We ran GGA-PBEsol on the band of the Si-C stretch of CH3 bonded to Si (mixed with the wag of SiH2 bonded to C and Ge; one mode per cell) at the reacting site after the step SiH3CH3(g) → SiH2CH3* + H* (at neighbouring atoms of two dimers in one row (bare Ge and bare Ge)) on clean Si(001)-2×1 (2.4 nm² cell) (remark: the product may have lower forms) and found that its average bond length for the stretching mode is 1.875 Å. When the band of the O-H stretch of weakly hydrogen-bonded OH bonded to Si (3 modes per cell) at the reacting site after the step O-H* + SiMe3Cl → O-SiMe2Cl* + CH4 on α-cristobalite SiO2(101) surface with 4.9 single silanol groups per nm² (1.6 nm² cell) is calculated with rev-vdW-DF2 (remark: the product may have lower forms), the average bond length for the stretching mode is 0.976 Å.